Simulation summary

orthorhombic AlCoNi14 (space group Amm2, #38)
functional: r2SCAN
average Bader charge of Co: -0.18 e
average Bader charge of Ni: -0.14 e
average Bader charge of Al: 2.09 e

rhombohedral CdIn4SSb4 (space group R3m, #160)
functional: HSE06
theoretical energy band gap: 0.29 eV

monoclinic NaNiPaTe3 (space group P2_1/m, #11)
functional: r2SCAN+rVV10
distance between the nearest nickel and tellurium atoms: 2.54 Å
distance between the nearest protactinium and tellurium atoms: 2.92 Å
distance between the nearest sodium and tellurium atoms: 3.22 Å

monoclinic Cr2GaO8Rb (space group C2/m, #12)
functional: r2SCAN
effective mass of electrons: 4.20 mₑ